Calculated properties

Compound  Symmetry  Case  Theory  Remark  ²⁷Al quadrupolar coupling constant [MHz]  Voronoi spin population of the atom [electrons]
wurtzite aluminum nitride  P6_3mc, No. 186  aluminum-site germanium complexed with a hydrogen interstitial, charge -1, spin 1/2, about Cs symmetry, nucleus: Al with 4 N at 1.85 to 1.90 Å, 3.18 Å from the atom with the most spin  PBEsol on HSE06 geometries  this charge is never the stable one  -3.74  0.001
α-Al2O3  R-3c  Zn on Al's site next to interstitial H, charge -1, spin 1/2, about C3 symmetry, nucleus: Al with 6 O at 1.88 to 1.97 Å and 1 H at 1.95 Å, 1.95 Å from the atom with the most spin  PBEsol on HSE06 geometries  this charge is never the stable one  0.74  0.006